Simulation summary

Q: What does r2SCAN give for Nb₃Ru₂Al (P4/mmm, No. 123)?
A: The electronic density of states near the Fermi level (within about 0.2 eV) is 0.674 states/eV per atom, the direction-averaged Drude plasma frequency is 4.333 eV, the basal-plane Drude plasma energy ħω_p is 5.014 eV, the Drude plasma frequency for light polarized along c is 2.463 eV, the directionally averaged resistivity–mean free path product is 12.09 10⁻¹⁶ Ω m² and the bulk resistivity × MFP, basal plane is 9.134 10⁻¹⁶ Ω m².

Task: estimate the PBEsol result for rutile-type OsO₂.
Answer: electronic density of states near the Fermi level (within about 0.2 eV) 0.473 states/eV per atom, direction-averaged Drude plasma frequency 3.432 eV, basal-plane Drude plasma energy ħω_p 3.467 eV, Drude plasma frequency for light polarized along c 3.361 eV, directionally averaged resistivity–mean free path product 15.46 10⁻¹⁶ Ω m² and bulk resistivity × MFP, basal plane 15.20 10⁻¹⁶ Ω m²

Q: What does LDA give for Heusler MgNi₂In?
A: The electronic density of states near the Fermi level (within about 0.2 eV) is 0.550 states/eV per atom and the average electron speed at the Fermi level is 6.049 10⁵ m/s.

Task: estimate the r2SCAN result for hexagonal Ag2O (P-3m1).
Answer: electronic density of states near the Fermi level (within about 0.2 eV) 0.587 states/eV per atom, average electron speed at the Fermi level 3.748 10⁵ m/s, direction-averaged Drude plasma frequency 4.570 eV, basal-plane Drude plasma energy ħω_p 4.540 eV, Drude plasma frequency for light polarized along c 4.631 eV and directionally averaged resistivity–mean free path product 11.31 10⁻¹⁶ Ω m²

Task: estimate the PBEsol result for HfTaCN (P3m1).
Answer: electronic density of states near the Fermi level (within about 0.2 eV) 0.198 states/eV per atom, average electron speed at the Fermi level 5.041 10⁵ m/s, direction-averaged Drude plasma frequency 3.890 eV, basal-plane Drude plasma energy ħω_p 3.176 eV, Drude plasma frequency for light polarized along c 5.023 eV and directionally averaged resistivity–mean free path product 19.33 10⁻¹⁶ Ω m²

Task: estimate the PBEsol result for MgPdSb (F4̄3m, No. 216) (on the lattice of MgNiSb).
Answer: electronic density of states near the Fermi level (within about 0.2 eV) 0.356 states/eV per atom and average electron speed at the Fermi level 9.070 10⁵ m/s

Q: What does PBEsol give for gamma TiAl?
A: The electronic density of states near the Fermi level (within about 0.2 eV) is 0.888 states/eV per atom, the average electron speed at the Fermi level is 3.737 10⁵ m/s, the GH is 73.08 GPa, the VRH Young's modulus is 182.4 GPa, the second-order elastic constant C11 is 210.9 GPa and the second-order elastic constant C12 is 61.25 GPa.
Measurements on TiAl (L1_0 (gamma), P4/mmm) find a Young's modulus of 174.1 GPa (polycrystal, 298 K, single-phase, composition off-stoichiometric, electropolished, tensile test). Measurements on TiAl (γ, P4/mmm) find a shear modulus of 70.1 GPa.

Task: estimate the PBEsol result for LaAuGe (P6₃mc, No. 186) (-0.8% uniaxial strain along [0001]) (remark: doubtful).
Answer: electronic density of states near the Fermi level (within about 0.2 eV) 0.154 states/eV per atom

Task: estimate the BLYP result for hcp Zn (at 20 GPa).
Answer: electronic density of states near the Fermi level (within about 0.2 eV) 0.247 states/eV per atom, average electron speed at the Fermi level 11.51 10⁵ m/s, direction-averaged Drude plasma frequency 8.980 eV, basal-plane Drude plasma energy ħω_p 7.994 eV, Drude plasma frequency for light polarized along c 10.68 eV and directionally averaged resistivity–mean free path product 8.577 10⁻¹⁶ Ω m²
Measurements on Zn (P63/mmc) at ambient pressure find a plasma energy of 10 eV and a plasma energy of 10.01 eV.

Task: estimate the PBEsol result for TaWNbRu (F4̄3m, No. 216).
Answer: electronic density of states near the Fermi level (within about 0.2 eV) 0.510 states/eV per atom, average electron speed at the Fermi level 3.331 10⁵ m/s, GH 120.3 GPa, VRH Young's modulus 313.2 GPa, second-order elastic constant C11 464.1 GPa and second-order elastic constant C12 163.1 GPa

Task: estimate the r2SCAN result for L12 AuPd₃.
Answer: electronic density of states near the Fermi level (within about 0.2 eV) 1.110 states/eV per atom and average electron speed at the Fermi level 3.207 10⁵ m/s

Q: What does PBEsol give for Ti₂CSn MAX phase (-2% uniaxial strain along [0001])?
A: The electronic density of states near the Fermi level (within about 0.2 eV) is 0.436 states/eV per atom, the strain-induced change in total energy is 4.678 meV/atom and the uniaxial stress σ (positive in tension) is -5.138 GPa.